PET-MAD-S 1.6 (machine-learned potential) predicts that Ba₂Ag₂Zn₄GaPb in C2 has a Debye temperature from elastic constants of 184.7 K.
r2SCAN meta-GGA predicts that a gold dopant on a platinum site (4-fold site) in Sr₂RuPt₃Ge₄ in P-4m2 (site fraction 1/9) has a unit-cell edge length a of 4.305 Å, a lattice constant c of 10.47 Å, an average of the 4 shortest interatomic distances from the doping site of 2.593 Å and a ΔV/V (per-atom volumes) of 0.518 %.